r2SCAN+rVV10 predicts that AgSbP2S6 (P-1) has a C11 of 79.2 GPa, a C12 of 8.3 GPa, a C13 of 16.3 GPa, a C22 of 31.6 GPa, a C23 of 11.9 GPa and a C33 of 42.8 GPa.